DFT results

MgRuNiGa (F-43m), (110) surface, 6.3 Å film by DFT-r2SCAN => nearest-neighbor distance averaged over all atoms 2.511 Å, slab thickness d between the centres of the outermost atoms 4.873 Å, separation of the closest pair of atoms 2.412 Å
Au1 Cu5 Ga6 Mn6 (P-62m, no. 189), middle dopant–dopant configuration by DFT-r2SCAN (remark: doubtful) => defect pairing energy (negative when pairing is favourable) 0.009 eV